{"formula": "F-43m SiGe host with gallium incorporated at 0.926% of the silicon lattice positions (2.2×10²⁰ cm⁻³)", "case": "ordered alloy, neutral dopants in a periodic supercell, undoped r2SCAN lattice parameters, without SOC", "xc": "LAK on r²SCAN geometries", "remark": "the same calculation in HSE06 missed its lab check", "calculated bandgap shift upon doping, measured between the host-like band edges [eV]": -0.032}
{"formula": "decomposition of chemisorbed or physisorbed HCN to surface-bound CN and H on Ni/Si-terminated NiSi(111)", "xc": "optB88-vdW//rev-vdW-DF2", "remark": "the same calculation in rev-vdW-DF2 missed its lab check", "Ea from the adsorbed reactant [eV]": 1.42, "apparent activation energy relative to the gas-phase reactant [eV]": -0.65}
{"formula": "Cu", "sg": "#225", "case": "free-standing 1.39 nm thick (110) film, 11 monolayers, 300 K, transport along [001]", "xc": "RPBE on rescaled r²SCAN geometries", "remark": "not checked against measurements", "ballistic conductance per unit width at E − EF = -0.2 eV [G₀/nm]": 16.8, "ballistic conductance per unit width at E − EF = -0.1 eV [G₀/nm]": 16.9, "ballistic conductance per unit width at E − EF = +0.1 eV [G₀/nm]": 17.0, "ballistic conductance per unit width at E − EF = +0.2 eV [G₀/nm]": 17.7}
{"formula": "4H-SiC", "case": "Ti at an interstitial site, 4H polytype, charge state 0, S = 1, approximately Cs symmetry", "xc": "r²SCAN on HSE06 geometries", "remark": "the ground state is unsure", "integrated spin density summed over all C sites [electrons]": 0.53, "integrated spin density summed over all Si sites [electrons]": 0.50, "integrated spin density summed over all Ti sites [electrons]": 0.97}